{"compound": "single Cu adatom at an A-type step on Cu(111) with 50% Al in the edge row, at every other site", "method": "transition-state theory on RPBE with r²SCAN+rVV10's prefactor", "remark": "the same calculation in r2SCAN+rVV10 missed its lab check on barriers; the added element's arrangement is assumed; only a scale, as the barrier is under 3 kT", "rate per path of hopping on the terrace (25 °C) [s⁻¹]": 2.7e+11, "rate per path of hopping on the terrace (100 °C) [s⁻¹]": 4.1e+11, "rate per path of hopping on the terrace (250 °C) [s⁻¹]": 6.4e+11, "rate per path of hopping on the terrace (400 °C) [s⁻¹]": 8.2e+11}
{"compound": "single Rh adatom at a B-type step on Rh(111) with Si in every other edge site", "method": "transition-state theory on RPBE with PBEsol's prefactor", "remark": "the same calculation in r2SCAN+rVV10 missed its lab check on barriers; the added element's arrangement is assumed; only a scale, as the barrier is under 3 kT", "rate per path of hopping on the terrace (400 °C) [s⁻¹]": 1.4e+11}
{"compound": "a single Ir adatom at a B step (with a triangular microfacet), with Cu in every second site of its edge, of Ir(111)", "method": "transition-state theory on PBEsol with r²SCAN+rVV10's prefactor", "remark": "the same calculation in r2SCAN+rVV10 missed its lab check on barriers; the adatom is metastable, as it's lower once it enters or rearranges the surface; the added element's arrangement is assumed", "rate per path of hopping on the terrace (25 °C) [s⁻¹]": 69000, "rate per path of hopping on the terrace (100 °C) [s⁻¹]": 2.3e+06, "rate per path of hopping on the terrace (250 °C) [s⁻¹]": 1.2e+08, "rate per path of hopping on the terrace (400 °C) [s⁻¹]": 1.1e+09}